Calculated properties

| formula | system | functional | remark | initial-state In 1s core-level binding energy shift relative to the In average in the defect-free film [eV] | defect-induced initial-state shift in the In 1s binding energy of the same atom [eV] |
|---|---|---|---|---|---|
| non-crystalline In–Ga–Zn oxide with [In]:[Ga]:[Zn] = 1:2:1 | In atom (bonded to 6 O; 3.52 Å from the defect) at an O vacancy holding one H (charge -1; as H on metal; the missing O was bonded to 1 In, 2 Ga and 1 Zn; nearest metals Ga at 1.8 Å, In at 2.0 Å, In at 2.2 Å, Zn at 2.5 Å and In at 3.2 Å) | r2SCAN | not checked against measurements; a learned potential made the glass; the structure isn't a minimum in HSE06; metals trap two of the electrons, and in HSE06 such forms are almost never as stable as charge +1; without the cell's charged background, about 0.2 eV higher per unit of positive charge; with the core hole its sign may differ | 0.35 | 0.06 |